Calculated properties

With r²SCAN, we obtain for Ir1 Re3 (Pm-3m, no. 221) a bulk elastic modulus of 400 GPa.
With MACE-MPA-0 (machine-learned potential), we obtain for O4 Sr2 W1 (I4/mmm, no. 139) a bulk elastic modulus of 120 GPa.
Calculations on Ga5AsSb4 (I-4) (on the lattice of In5AsSb4) with r²SCAN yield a bulk elastic modulus of 18 GPa.
Calculations on Ba1 Se3 Si1 (C2/m, no. 12) with GGA-PBEsol yield a bulk elastic modulus of 29 GPa.
Calculations on Ag2ZnGeSe3Te (Amm2) with PET-OMAD-S (machine-learned potential) yield a bulk elastic modulus of 51 GPa.
Calculations on Fe1 Mn1 Ni3 Pd3 (C2/m, no. 12) with HSE (remark: doubtful: the cell isn't fully relaxed) yield a bulk elastic modulus of 81 GPa.
Calculations on Ni1 Ru5 W2 (Amm2, no. 38) with r²SCAN yield a bulk elastic modulus of 324 GPa.
With rVV10, we obtain for FeBr4 (I-42m) a bulk elastic modulus of 15 GPa.
Calculations on Cu1 Ni2 Pd1 Sn4 (P-3m1, no. 164) with GGA-PBEsol yield a bulk elastic modulus of 118 GPa.
With optPBE-vdW, we obtain for Rb2ZnCl2Br2 (I4/mmm) a bulk elastic modulus of 21 GPa.
With r²SCAN, we obtain for Br1 Mg1 Sb1 Te2 (C2/m, no. 12) a bulk elastic modulus of 22 GPa.
Calculations on C3 N2 Ti6 (C2/m, no. 12) with GFN1-xTB (tight binding) yield a bulk elastic modulus of 236 GPa.
With PET-OMAD-S+D3(BJ) (machine-learned potential), we obtain for Cl6 K1 Rb1 Ti1 (I-4, no. 82) (in the RbKZrCl6 lattice) a bulk elastic modulus of 11 GPa.
Calculations on C2 Hf1 Si1 V3 (Cmcm, no. 63) with GGA-PBEsol yield a bulk elastic modulus of 220 GPa.
With r²SCAN, we obtain for Cs1 F5 Fr1 Mn1 (Pmmm, no. 47) (in the FrRbMnF5 lattice) a bulk elastic modulus of 32 GPa.
Calculations on Al2 Cd1 Zr1 (P4/mmm, no. 123) with HSEsol+SOC yield a bulk elastic modulus of 109 GPa.
With MACE-MPA-0 (machine-learned potential), we obtain for Fe2 Hf1 In1 (P4/mmm, no. 123) a bulk elastic modulus of 126 GPa.
Calculations on Cs2YbBrCl3 (Cmcm) with MACE-MPA-0 (machine-learned potential) yield a bulk elastic modulus of 16 GPa.
With MACE-MPA-0 (machine-learned potential), we obtain for Pt3 Sn1 Y3 (Cmcm, no. 63) a bulk elastic modulus of 87 GPa.
Calculations on Mn3Ga (Pm-3m) with r²SCAN (remark: doubtful: the cell is unstable against strain in DFT) yield a bulk elastic modulus of 107 GPa.
Calculations on Cu4 Mn1 Te4 (I-42m, no. 121) with GGA-PBEsol yield a bulk elastic modulus of 62 GPa.
With SG4, we obtain for Pb1 Sr1 Te2 (P4/mmm, no. 123) (in the CaPbTe2 lattice) a bulk elastic modulus of 54 GPa.
With BEEF-vdW, we obtain for B1 Ga1 N2 (P-6m2, no. 187) (remark: doubtful: it relaxed to a cell whose proportions differ from the given one's by over 8%) a bulk elastic modulus of 74 GPa.
With PET-OMat-S (machine-learned potential), we obtain for In1 Mn2 Rh3 (P4/mmm, no. 123) a bulk elastic modulus of 154 GPa.